Calculated properties

With r2SCAN+rVV10 with HSE06 band edges, we obtain for beryllium carbide (111) on GST(0001) a VBO (Be2C − Ge2Sb2Te5) of -0.12 eV and a CBO (Be2C − Ge2Sb2Te5) of 1.45 eV.
Calculations on the Se-on-P substitutional defect at the interface of In0.5Al0.5P on (001)-oriented In0.5Ga0.5P (1.55×10¹⁴/cm²) with HSE06 yield an E(P site, bulk In0.5Ga0.5P) − E(main interface site) of -0.03 eV, a site energy for P-site substitution in the third atomic plane of In0.5Ga0.5P (referenced to the main interfacial site) of 0.00 eV, an E(P site, 1st atomic layer of In0.5Ga0.5P) − E(main interface site) of 0.01 eV and an E(P site, bulk In0.5Al0.5P) − E(main interface site) of 0.02 eV.
With r²SCAN, we obtain for the antimony/diamond(110) interface an interface energy per unit area of 3.54 J/m².
With r2SCAN+rVV10 with HSE06 band edges, we obtain for Fm-3m ZrO2(111) on I-42d ZnSnSb2(101) a VBO (ZrO2 − ZnSnSb2) of -4.21 eV and a CBO (ZrO2 − ZnSnSb2) of 0.42 eV.
Calculations on NbC on ZnO(10-10) with r2SCAN with HSE06 band edges (remark: this method failed its lab check) yield an n-type barrier height of 0.33 eV and a p-type barrier height of 2.17 eV.
Calculations on bismuth oxychloride (001) on copper scandium oxide (11-20) with r2SCAN+rVV10 with HSE06 band edges yield a VBO (BiOCl − CuScO2) of -2.90 eV.
Calculations on Ru2Si on Si(110), with segregated As with r2SCAN with HSE06 band edges (remark: this method failed its lab check) yield an n-type barrier height of 0.49 eV and a p-type barrier height of 0.63 eV.
With a dielectric-dependent hybrid with spin–orbit coupling, we obtain for KTa0.25Nb0.75O3/AgTaO3 on KTa0.25Nb0.75O3(001) a VBO (KTa0.25Nb0.75O3 − AgTaO3) of -0.548 eV, a calculated E_g(KTa0.25Nb0.75O3) of 3.019 eV and a calculated E_g(AgTaO3) of 3.227 eV.